PBE+D3 predicts that Hg3SSeTe in P3m1 has a volume of 30.2 Å³/atom.
DFT-LDA predicts that Li3Ag3Cl5Br in P3m1 has a mean electron mass of 0.34 m_e.
r2SCAN meta-GGA gives CsKHCl in P4mm (+2.4% uniaxial strain along [001], other dimensions held) (remark: doubtful) a hole mass (harmonic mean over directions) of 1.218 m_e.
HSE06@PBE predicts that SnMgSTe in R3m (-1% biaxial strain in the (0001) plane) has a calculated band gap of 0.41 eV.